{"formula": "monoclinic ordered Hf0.5Zr0.5O2", "sg": "Pc, no. 7", "xc": "PBEsol", "lattice parameter a [Å]": 5.035, "unit-cell parameter b [Å]": 5.239, "c [Å]": 5.056, "density [g/cm3]": 8.310, "average nearest-neighbour interatomic distance [Å]": 2.064, "conventional unit-cell parameter β [degrees]": 90.27}
{"formula": "tetragonal AgNiAl", "sg": "I4mm, no. 107", "case": "point defect Zn(Ni), substituted fraction x = 1/9", "xc": "PBE", "lattice parameter a [Å]": 3.032, "c [Å]": 9.378, "average distance from the dopant site to its 4 nearest neighbors [Å]": 2.636, "relative change in volume per atom [%]": 1.346}